Simulation summary

Task: estimate the GGA-PBEsol result for BaScAuS3 (010) (P2_1/m, No. 11) (9.8 Å thick layer).
Answer: electron affinity 3.92 eV

Q: What does r²SCAN+rVV10 give for CoOsF6 (11-20) (R-3, No. 148) (5.2 Å thick layer)?
A: The electron affinity is 5.99 eV.